Sn2Rb2O3 (space group P21, monoclinic) by r²SCAN+rVV10 -> energy of formation -1.6 eV per atom
PdLaP (space group P63/mmc, hexagonal) by r2SCAN -> energy of formation -1.4 eV per atom
tantalum phosphide (space group I41md, tetragonal) by r²SCAN+rVV10 -> net moment 0.0 μB per atom
copper manganese arsenide (space group Pnma, orthorhombic) by r2SCAN -> net moment 0.0 μB per atom